DFT results

crystal, system, theory, remark, reaction energy per molecule relative to the uncoated surface and gas-phase molecules (negative = favorable) [eV]
"fully OH-capped 4H-SiC(0001) surface, one OH per topmost Si", "ordered monolayer of the silanetriol C12H12O3Si (O-H* + R-Si(OH)3 → O-Si(OH)2R* + H2O, R = biphenyl-4-yl), 3.49 × 10¹⁴ molecules/cm², 2 per cell", BEEF-vdW on rev-vdW-DF2 geometries, not checked against measurements; on the hexagonally stacked one of this polytype's two terraces; the silanes aren't cross-linked, -0.29